First-principles data

TASK run on cubic Tl₂ScLiF₆ in Fm3̄m finished: computed largest E_g near the Fermi energy = 6.572 eV, computed HOMO-LUMO energy gap ΔE_HL = 6.572 eV
hybrid DFT (HSE06) run on 1T-platinum disulfide, substitutional Ga impurity at the Pt site (Ga_Pt), 1 in 9 finished: computed largest E_g near the Fermi energy = 1.000 eV, computed HOMO-LUMO energy gap ΔE_HL = 0.000 eV; vs experiment: undoped PtS2 (P-3m1): band gap = 0.95 eV (layer-type structure)
hybrid DFT (HSE06) run on rhombohedral LuLiC₂O₆ in R3̄, substitutional Ti impurity at the Lu site (Ti_Lu), 1 in 4 (remark: doubtful) finished: computed largest E_g near the Fermi energy = 3.162 eV
hybrid DFT (HSE06) run on AgRhGeS4 in Imma, P substituting for S (next to 1 Ag, 1 Ge and 2 Rh), 1 in 16 finished: computed largest E_g near the Fermi energy = 0.859 eV, computed HOMO-LUMO energy gap ΔE_HL = 0.000 eV